First-principles data

According to r2SCAN, B migration by the interstitial mechanism in RuO2 (space group P42/mnm) (at the highest saddle for diffusion along [001], B next to 4 O) (remark: run without spin, though r2SCAN would give the crystal moments) has a Bader charge of B of 2.36 e and a Bader volume of B of 1.3 Å³. At the r²SCAN with HSE06 band edges + a polaron self-interaction correction level, a Li substitutional on Ga in alpha-gallium(III) oxide (remark: the host's gap may be too narrow; the carriers probably lie mostly on the host's atoms) shows a transition level above valence band (-1/-2) of 1.67 eV and a transition level below conduction band (-1/-2) of 2.96 eV. At the HSE06 level, a Pb substitutional on Al in α-aluminum oxide (space group R3̄c) (charge 0, spin 1/2, about C3 symmetry, nucleus: Al with 6 O at 1.82 to 1.99 Å, 2.95 Å from the atom with the most spin, mean of 3 alike) shows a quadrupole coupling eQVzz/h of ²⁷Al of -3.04 MHz, a field-gradient asymmetry η of 0.67, a net spin on the atom (in its Voronoi cell) of -0.002 electrons, a net s spin on the atom (in its PAW sphere) of -0.001 electrons and a net p spin on the atom (in its PAW sphere) of -0.001 electrons. At the HSE06 level, the complex formed by a Zr substitutional on Al and an Al vacancy defect in wurtzite aluminum nitride (space group P6₃mc) (charge +1, spin 3/2, about Cs symmetry, nucleus: Zr with 5 N at 1.96 to 2.93 Å, part of the defect, 4.45 Å from the atom with the most spin) (remark: the ground state is unsure) shows a quadrupole coupling eQVzz/h of ⁹¹Zr of -29.8 MHz, a field-gradient asymmetry η of 0.47, a net spin on the atom (in its Voronoi cell) of -0.007 electrons, a net s spin on the atom (in its PAW sphere) of -0.001 electrons and a net d spin on the atom (in its PAW sphere) of -0.005 electrons. At the r²SCAN on HSE06 geometries level, the complex formed by a Lu substitutional on Hf and a Nb substitutional on Hf in monoclinic hafnia (space group P2₁/c) (charge +1, spin 1/2, about C1 symmetry, nucleus: Lu with 7 O at 2.15 to 2.33 Å, part of the defect, 2.33 Å from the atom with the most spin) (remark: the isotropic part lacks core polarization) shows an isotropic ¹⁷⁵Lu hyperfine coupling a of -15.2 MHz and an axial ¹⁷⁵Lu hyperfine coupling b (A∥ = a + 2b) of 0.37 MHz. At the B2GP-PLYP-D3(BJ)//ωB97X-D3(BJ) level, the gas-phase dissociative electron attachment e⁻ + InCl2(hmds) → InCl(hmds)⁻ + Cl (hmds: bis(trimethylsilyl)amido) (remark: not checked against measurements) shows a thermochemical threshold energy at 0 K of 0.85 eV. At the r²SCAN ΔSCF level, an In atom (with a share of the trapped electrons; neighbours O at 2.16, 2.21, 2.23 and 2.26 Å; nearest metal Zn at 2.63 Å; 2.59 Å from the defect) at interstitial H (charge -1; as a hydroxyl; nearest metals Zn at 2.4 Å, Zn at 2.4 Å, Zn at 2.4 Å, Zn at 2.4 Å and In at 2.5 Å) in amorphous In-Zn oxide (In:Zn = 1:2) (remark: not checked against measurements; a learned potential made the glass; it may ionize in a larger cell; metals trap two of the electrons, and in HSE06 such forms are almost never as stable as charge +1; without the cell's charged background, about 0.2 eV higher per unit of positive charge) shows a core-level In 3d binding-energy shift (relative to its element's mean in the defect-free film) of -0.55 eV. According to r²SCAN+rVV10, a gain peak (mostly the O-H stretch of hydrogen-bonded OH bonded to Sn) in the infrared difference spectrum (after less before, reacting groups only, field normal to the surface, 20 cm-1 line width) of the step O-SnMe3* + H2O → O-SnMe2(OH)* + CH4 (earlier: SnMe4 binds at O-H and loses Me as CH4) on amorphous InGaZnO4 with 6.9 OH per nm² (1.2 nm² cell) (remark: such values missed their lab check in r2SCAN+rVV10; one small patch, and a learned potential made the glass; the product may have lower forms) has a harmonic wavenumber of 3417 cm-1. At the ωB97X-D3(BJ) level, the gas-phase ligand exchange Mo(CH2CHCH2)4 + BH3 → MoH(CH2CHCH2)3 + BH2CH2CHCH2 shows a reaction entropy at 298 K and 1 bar of 82.2 J/(mol K) and a zero-point contribution to the reaction enthalpy of -5.4 kJ/mol. According to HSE06, Sc on Ga's site next to a vacancy of Ga in zinc-blende GaP (space group F-43m) (in the lowest form on its migration path) (remark: a rival form or path lies close; not checked against measurements) has a lowest principal value of the elastic dipole (positive if it expands the crystal) (charge -3, Fermi level at the valence band top) of -2.5 eV, a middle principal value of the elastic dipole (positive if it expands the crystal) (charge -3, Fermi level at the valence band top) of 0.1 eV and a highest principal value of the elastic dipole (positive if it expands the crystal) (charge -3, Fermi level at the valence band top) of 0.3 eV. According to r2SCAN, bulk GaAs (F-43m) in which Sn substitutes for 6.25% of the As (N_Sn = 1.4×10²¹ cm⁻³) (neutral dopants in a periodic supercell, undoped r2SCAN lattice parameters, without SOC) (remark: not checked against measurements; the mass is rough, as the band is strongly mixed) has a band velocity relative to the undoped band's (corrected for the array's band folding, at the Fermi surface) of 1.02. According to harmonic transition-state theory on rev-vdW-DF2, SiH₃Cl* dissociation into SiH₂Cl* and H* on the Si-terminated (112) surface of tetragonal MoSi₂ with 8.1 preadsorbed Cl atoms per nm² (slab cell with a surface area of 1.24 nm²) (remark: this method missed its lab check on clean surfaces' barriers; the layer has a lower arrangement that the search missed; the surface itself rearranges; the layer rearranges into a higher form than its reference, and a lower one may exist; may include a further rebuilding of the surface) has a log10 of the reaction probability per collision from the gas (300 °C, if the layer doesn't block it) of -15.6. According to HSE06 on r²SCAN geometries, an In atom (bonded to 6 O at 2.07 to 2.33 Å) in amorphous 3:1:1 indium-gallium-zinc oxide (melt-quench model no. 5, without defects) (remark: such values missed their lab check, which had only other elements; a learned potential made the glass) has a quadrupole coupling C_Q of ¹¹⁵In of -279 MHz. At the r2SCAN level, O at a vacancy of Pt near Pt on Al's site in Pt2Al3 (space group P-3m1) (replacing one 2d Al atom) shows a relaxation volume (180-site supercell) of -5.5 Å³, a distance from the defect atom to the nearest Al atom of 1.90 Å and a Bader charge of the O defect atom of -1.84 e. According to rev-vdW-DF2 on r²SCAN+rVV10 geometries, single Zr adatom on suspended monolayer 1H (trigonal prismatic) MoS₂ with one Mo site occupied by Re (remark: not checked against measurements) has a barrier to pass through the sheet from where it lands of 2.05 eV. According to r2SCAN, interstitial O at the metastable form of the coincidence interface of tetragonal MoSi2(110) with O-terminated α-quartz SiO2(0001) (A = 1.59 nm² per solute, coincidence lattice of 9:7 surface meshes, azimuthal rotation 19°, SiO₂ strained by 4.4% and 4%) (remark: not checked against measurements; an idealized interface, with no sites tried inside the SiO2; the partner has distorted; the clean interface may be only metastable; the host has moments that may be an artifact; on the faces it's nearly two separate defects; the conductor would break within itself first; the fracture surfaces are metastable; the bare oxygen-rich face may have a lower form) has a free-surface segregation energy from an interstitial site in bulk MoSi2 (negative if bound) (solute on the MoSi2 fracture surface) of -4.89 eV. According to DD-r²SCAN, the complex formed by a Ga substitutional on Si and a Ga substitutional on Si in 4H-silicon carbide (lowest-energy configuration for each charge state) (remark: not checked against measurements) has a relaxation volume (charge -1, Fermi level at the valence band top) of 8.7 Å³, a relaxation volume (charge -1, Fermi level at the conduction band bottom) of 8.2 Å³, a slope of the formation energy with tensile biaxial strain in the (001) plane (charge -1, Fermi level at the valence band top) of -155 meV/%, a slope of the formation energy with tensile strain under uniaxial stress along [100] (charge -1, Fermi level at the valence band top, minimum over orientations) of -95 meV/% and a slope of the formation energy with tensile strain under uniaxial stress along [100] (charge -1, Fermi level at the valence band top, maximum over orientations) of 5 meV/%. At the r2SCAN level, substitutional Ir in diamond-cubic germanium (space group Fd3̄m) (at the experimental lattice parameters, charge state -1) (remark: such values missed their lab check; the ground state's spin is unsure; one k-point can split like atoms by about 0.3 eV) shows an initial-state Ge 2p binding-energy shift from the perfect crystal (mean over 3 atoms 2.3 Å from the defect's centre) of -0.47 eV, an initial-state Ge 2p binding-energy shift from the perfect crystal (one atom 2.4 Å from the defect's centre) of -0.97 eV, an initial-state Ge 2p binding-energy shift from the perfect crystal (mean over 3 atoms 3.9 Å from the defect's centre, the lower in value of 2 sorts there) of -0.31 eV, an initial-state Ge 2p binding-energy shift from the perfect crystal (mean over 6 atoms 3.9 Å from the defect's centre, the higher in value of 2 sorts there) of -0.18 eV and an initial-state Ge 2p binding-energy shift from the perfect crystal (mean over 3 atoms 4.2 Å from the defect's centre) of -0.39 eV. At the r2SCAN level, the Ag interstitial in ordered Hf₀.₅Zr₀.₅O₂ (space group P2₁) (ordered phase of the alloy) (remark: the spin is unsure; a lower state may be missing) shows a unpaired electrons (charge +3) of 0.0, a unpaired electrons (charge +2) of 1, a unpaired electrons (charge +1) of 0.0 and a local moment on the Ag atom (charge +2, in its PAW sphere) of 0.35 μB. At the r²SCAN ΔSCF level, a Ga atom (neighbours O at 1.80, 1.83 and 1.89 Å; H at 1.65 Å; nearest metal Zn at 3.11 Å; 1.65 Å from the defect) at an O vacancy holding one H (charge -1; as H on metal; the missing O was bonded to 2 Ga and 2 Zn; nearest metals Ga at 1.7 Å, Zn at 2.1 Å, Ga at 2.3 Å, Zn at 2.4 Å and Zn at 2.8 Å) in a-GaZnO (Ga:Zn = 1:1) (remark: not checked against measurements; a learned potential made the glass; it may ionize in a larger cell; metals trap two of the electrons; without the cell's charged background, about 0.2 eV higher per unit of positive charge) shows a core-level Ga 2p binding-energy shift (relative to its element's mean in the defect-free film) of -0.18 eV. At the LAK on r²SCAN geometries level, an O atom (bonded to 4 In; to 3 In without the defect; 3.20 Å from the defect) at an O vacancy (charge +2; the missing O was bonded to 3 In and 1 Zn; nearest metals Zn at 1.8 Å, In at 2.5 Å, In at 2.7 Å, In at 2.7 Å and Zn at 3.0 Å) in amorphous In-Zn oxide (In:Zn = 1:1) (remark: such values missed their lab check; a learned potential made the glass; includes a lasting rearrangement of the glass) shows a quadrupole coupling C_Q of ¹⁷O of 1.65 MHz. According to r2SCAN, Ti₂AlC (space group P6₃/mmc) (MAX phase, relaxed shear along [21̄1̄0] on (0001)) has a volume change (at 15.8% shear strain) of 1.7 % and a volume change (at 17.5% shear strain) of 1.9 %. According to r²SCAN+rVV10, the reaction Sn(acnac)* + 3 F* → Sn vacancy + SnF3(acnac)(g) (acnac = 4-iminopent-2-en-2-olate) at a top Sn atom (originally bonded to 5 O and 1 F) on fluorinated rutile SnO₂ (110) facet with 9.3 × 10¹⁴ F atoms/cm² (1.29 nm² slab cell) (remark: not checked against measurements; a state may be metastable; sensitive to the slab's thickness) has a desorption energy of the etch product of 5.24 eV. At the r²SCAN+rVV10 level, the reaction Ge-Ge + HCl → Ge-Cl + H-Ge of one molecule with one Ge-Ge bond in amorphous GeSe network (at one typical 2.5 Å bond, attacked Ge bonded to 3 Se and 1 Ge, leaving Ge bonded to 4 Ge at 82°, 107° and 112° to the bond) (remark: a learned potential made the glass) shows a zero-point correction to the energy of the molecule beside the bond before it reacts (relative to the free gas and the empty glass) of 0.05 eV and a zero-point correction to the reaction energy (from the free gas and the empty glass) of 0.06 eV.